Simulation summary

| Formula | Symmetry | Method | Remark | ΔH$_{mix}$ relative to LaAgZnGa$_2$ (I$\bar{4}$m2) and LaAgHgGa$_2$ (I$\bar{4}$m2) [meV per atom] |
|---|---|---|---|---|
| ordered LaAgZn$_{0.5}$Hg$_{0.5}$Ga$_2$ | C222, orthorhombic | PBEsol+D3(BJ) | doubtful: it includes the strain energy of another functional's geometry | -2.721 |